Q: What does HSE06 give for Ta on Sn's site next to Zn on Sn's site in rutile SnO2 (P42/mnm) (charge 0, spin 1/2, about Cs symmetry, nucleus: Zn with 5 O at 2.01 to 2.27 Å, part of the defect, 2.27 Å from the atom with the most spin) (remark: the isotropic part lacks core polarization)?
A: The ⁶⁷Zn Fermi contact parameter a is -5.05 MHz and the axial component (A∥ − A<sub>iso</sub>)/2 of the ⁶⁷Zn hyperfine tensor is -0.18 MHz.